First-principles data

formula; symmetry; theory; result
Cr2NbV3P6O24; P1; HSE06; "largest absolute integrated magnetization in any Cr atomic sphere 3.26 Bohr magnetons; largest absolute integrated magnetization in any V atomic sphere 1.52 Bohr magnetons"
Pd3CuNa4O8; C2/m; HSE06; largest absolute integrated magnetization in any Cu atomic sphere 0.72 Bohr magnetons
HgAg2F5; C2/c; HSE06; "largest absolute integrated magnetization in any Ag atomic sphere 0.32 Bohr magnetons; largest absolute integrated magnetization in any F atomic sphere 0.12 Bohr magnetons"
TiLiBr4; P2/m; HSE06; largest absolute integrated magnetization in any Ti atomic sphere 0.85 Bohr magnetons
WCuBa2O6; I4/mmm; HSE06; largest absolute integrated magnetization in any Cu atomic sphere 0.78 Bohr magnetons
MnCaF5; P21/c; HSE06; largest absolute integrated magnetization in any Mn atomic sphere 3.26 Bohr magnetons
TiCr2LiO6; P1; HSE06; largest absolute integrated magnetization in any Cr atomic sphere 2.42 Bohr magnetons
ScMnAgCl6; P-31c; HSE06; largest absolute integrated magnetization in any Mn atomic sphere 4.50 Bohr magnetons
VMnKCl6; P312; HSE06; "largest absolute integrated magnetization in any Mn atomic sphere 4.50 Bohr magnetons; largest absolute integrated magnetization in any V atomic sphere 1.76 Bohr magnetons"
Li4Mn3FeB4O12; P1; HSE06; "largest absolute integrated magnetization in any Mn atomic sphere 4.14 Bohr magnetons; largest absolute integrated magnetization in any Fe atomic sphere 3.37 Bohr magnetons"
AgCoRuF6; P-31c; HSE06; "largest absolute integrated magnetization in any Co atomic sphere 2.67 Bohr magnetons; largest absolute integrated magnetization in any Ru atomic sphere 0.67 Bohr magnetons"
WRb2Br6; C2/m; HSE06; largest absolute integrated magnetization in any W atomic sphere 1.33 Bohr magnetons